Calculated properties

We ran r2SCAN+rVV10 on Br2NbSe2 (C2/m, monoclinic) and found that its valence-band density-of-states effective mass is 3.4 m_e, its effective density of states in the valence band at 300 K is 1.6e+20 cm^-3 and its energy offset between the first and second valence bands is 0.79 eV.
We ran r2SCAN+rVV10 on C5H3CdN5O2 (P21/c, monoclinic) and found that its valence-band density-of-states effective mass is 6.6 m_e, its effective density of states in the valence band at 300 K is 4.2e+20 cm^-3 and its energy offset between the first and second valence bands is 0.00 eV.
We ran r2SCAN+rVV10 on Cl8Li2Th (C2/m, monoclinic) and found that its valence-band density-of-states effective mass is 4.4 m_e, its effective density of states in the valence band at 300 K is 2.3e+20 cm^-3 and its energy offset between the first and second valence bands is 0.03 eV.
When Li2HPO3·H2O (P21/c) is calculated with r2SCAN+rVV10, the valence-band density-of-states effective mass is 4.6 m_e, the effective density of states in the valence band at 300 K is 2.5e+20 cm^-3 and the energy offset between the first and second valence bands is 0.00 eV.